DFT results

Crystal & Space group & Case & Theory & Remark & Result \\
\hline
Hf3 Se2 (0001) & P63/mmc, no. 194 & slab: large & RPBE & - & energy of hydrogen adsorption with the revised Perdew–Burke–Ernzerhof (RPBE) functional -1.00 eV; energy of sulfur adsorption with the revised Perdew–Burke–Ernzerhof (RPBE) functional -2.67 eV; difference in energy of adsorption (H minus S) at the GGA-RPBE level 1.67 eV \\
Co5O8 & F-43m & (100) surface & RPBE & - & energy of hydrogen adsorption with the revised Perdew–Burke–Ernzerhof (RPBE) functional -0.94 eV; RPBE adsorption energy of OOH 3.786 eV; RPBE-calculated ΔE_ads(H) − ΔE_ads(OOH) -4.73 eV \\
HfNi3Ge2 & C2/m & (100) surface & RPBE & - & energy of hydrogen adsorption with the revised Perdew–Burke–Ernzerhof (RPBE) functional -0.67 eV; energy of chlorine adsorption with the revised Perdew–Burke–Ernzerhof (RPBE) functional -1.70 eV; difference in energy of adsorption (H minus Cl) at the GGA-RPBE level 1.03 eV \\
Ge2 Mn13 (001) & P-1, no. 2 & - & RPBE & relaxed again to a b axis 13% shorter than its try's & energy of hydrogen adsorption with the revised Perdew–Burke–Ernzerhof (RPBE) functional -0.54 eV; RPBE adsorption energy of OH -1.15 eV; RPBE-calculated ΔE_ads(H) − ΔE_ads(OH) 0.61 eV \\
Ru2WSi & P4/mmm & (102) surface & RPBE & - & energy of hydrogen adsorption with the revised Perdew–Burke–Ernzerhof (RPBE) functional -0.81 eV; RPBE adsorption energy of CO -1.786 eV; RPBE-calculated ΔE_ads(H) − ΔE_ads(CO) 0.98 eV \\
Ir1 Mn2 (131) & Cmcm, no. 63 & - & RPBE & - & energy of hydrogen adsorption with the revised Perdew–Burke–Ernzerhof (RPBE) functional -0.56 eV; RPBE adsorption energy of OH -0.72 eV; RPBE-calculated ΔE_ads(H) − ΔE_ads(OH) 0.16 eV \\
Mg1 S3 Zn2 (100) & Cmc21, no. 36 & - & RPBE & - & energy of hydrogen adsorption with the revised Perdew–Burke–Ernzerhof (RPBE) functional 1.84 eV \\
stannite Ag2CdGeSe4 (001) & - & - & RPBE & relaxed again to a volume 10% larger than its try's & energy of hydrogen adsorption with the revised Perdew–Burke–Ernzerhof (RPBE) functional 0.88 eV \\